Computed values

amorphous phase of InGaZnO₄ (270 K/ps quench), O atom (bonded to 2 In and 1 Ga; 2.42 Å from the defect) at interstitial H (charge -1; as H on metal; nearest metals In at 1.9 Å, In at 1.9 Å, Zn at 2.9 Å, Ga at 3.1 Å and Zn at 3.7 Å) by HSE06 on r²SCAN geometries (remark: such values missed their lab check; a learned potential made the glass; usually not the lowest form at this charge) => quadrupole coupling C_Q of ¹⁷O 4.98 MHz
gas-phase electron-impact dissociative ionization SnOBr₂ + e⁻ → O⁺ + SnBr₂ + 2e⁻ by ωB97M-V//ωB97X-D3(BJ) (remark: not checked against measurements) => thermochemical threshold energy at 0 K 16.07 eV